Computed values

r2SCAN+rVV10 gives a shorted MIM capacitor with a wurtzite Al$_{0.67}$Sc$_{0.33}$N(0001) dielectric and Mo(110) electrodes (8 cation planes thick, ordered alloy with zigzag chains of the rarer cation, bcc Mo strained to fit the film, single domain, with Si in place of all the outermost cations at its top interface, polarized toward the top interface, planes counted from the interface that the polarization points away from) (remark: not checked against measurements) a cation–anion polar displacement along the film normal in cation plane 7 of 0.54 Å and a cation–anion polar displacement along the film normal in cation plane 8 of 0.88 Å.
r2SCAN+rVV10 gives a shorted capacitor of wurtzite Al0.67Sc0.33N (0001) between Si-ended CoSi2(111) electrodes (8 cation planes thick, ordered alloy with zigzag chains of the rarer cation, fluorite-type CoSi2 strained to fit the film, abrupt single-domain model, polarized from bottom to top, with one N vacancy in the outermost layer at the top interface, one per 83 Å², neutral cell, planes counted from the interface that the polarization points away from) (remark: not checked against measurements; an electrode reconstructed) a cation–anion polar displacement along the film normal in cation plane 7 of 0.50 Å and a cation–anion polar displacement along the film normal in cation plane 8 of 0.62 Å.
r2SCAN+rVV10 gives a capacitor at V = 0 (film: wurtzite Zn$_{0.67}$Mg$_{0.33}$O (0001), both electrodes: HfN (111) with Hf termination) (8 cation planes, zigzag-chain ordering, coherently strained B1 HfN, single domain, planes numbered from the P-tail interface) (remark: not checked against measurements; an interface reacted) a cation–anion polar displacement along the film normal in cation plane 7 of 0.64 Å and a cation–anion polar displacement along the film normal in cation plane 8 of -2.01 Å.
r2SCAN+rVV10 gives a capacitor at V = 0 (film: wurtzite Al$_{0.86}$B$_{0.14}$N (0001), both electrodes: TaN (111) with N termination) (8 cation planes, zigzag-chain ordering, coherently strained B1 TaN, single domain, planes numbered from the P-tail interface) (remark: not checked against measurements; an electrode reconstructed; an interface reacted) a cation–anion polar displacement along the film normal in cation plane 7 of 0.57 Å and a cation–anion polar displacement along the film normal in cation plane 8 of 0.60 Å.